First-principles data

| Formula | Space group | System | Method | ΔE_sub [eV] |
|---|---|---|---|---|
| dizirconium silicide (Zr2Si) | I4/mcm, #140 | Ba substitutional on Zr, 1 in 16 | MACE-MPA-0 (machine-learned potential) | 3.9 |
| BaCu2P2 | Cmme, #67 | As substitutional on P (4-fold site), 1 in 12 | PET-OMat-S (machine-learned potential) | 0.0 |